r²SCAN gives a neutral vacancy on the Ga sublattice (V_{Ga}) in intermetallic Y₂Ir₃Ga (R3̄m) (24-atom simulation cell) (remark: doubtful: the average over energy may be far from the value at the Fermi level itself, and can even change the other way) a N(E) within ~0.4 eV of EF of 0.636 states/eV per atom.
GGA-PBEsol predicts that the strontium gold tin selenide SrAu₂SnSe₄ (I222) has a ΔEf of -0.62 eV per atom.